Computed values

| crystal | case | method | remark | adsorption energy for molecular (undissociated) adsorption, negative if favourable [eV] |
|---|---|---|---|---|
| methylated amorphous SiO₂ as a model for SiOCH, with 2.8 Si–CH₃ nm⁻² and 1.4 OH nm⁻² | dicarbonyl(cyclopentadienyl)(ethyl)ruthenium adsorbed on a full inhibitor layer of (dimethylamino)trimethylsilane (bound by SiMe3(NMe2) + H* → SiC3H9* + C2H7N; 0.7 per nm²), in-plane cell area 1.45 nm² | r2SCAN+rVV10 | not checked against measurements; one patch of a glass that a learned potential made; the slab may have a lower form | -0.62 |
| amorphous Si3N4 with 4.3 NH2 and 4.3 NH per nm² | tetrakis(dimethylamido)hafnium adsorbed on a full inhibitor layer of pivalic acid (bound by tBuCOOH + NH2* → C5H9O2* + NH3; 3.4 per nm²), less one molecule per cell,, 1.16 nm² cell | rev-vdW-DF2//r2SCAN+rVV10 | not checked against measurements; one patch of a glass that a learned potential made; the slab has a lower form | -0.72 |